DFT results

According to r²SCAN, a Zn atom (bonded to 5 O; to 4 O without the defect; 3.47 Å from the defect) at interstitial H (charge -1; as a hydroxyl; nearest metals In at 2.6 Å, In at 2.7 Å, In at 2.7 Å, In at 3.0 Å and In at 3.1 Å) in indium zinc oxide (amorphous, 5 In per 1 Zn) (remark: not checked against measurements; a learned potential made the glass; it may ionize in a larger cell; metals trap two of the electrons, and in HSE06 such forms are almost never as stable as charge +1; includes a lasting rearrangement of the glass; without the cell's charged background, about 0.2 eV higher per unit of positive charge; with the core hole its sign may differ) has an initial-state Zn 1s core-level binding energy shift relative to the Zn average in the defect-free film of 0.09 eV and a Zn 1s binding energy shift in the initial-state approximation, relative to the same atom without the defect of -0.45 eV.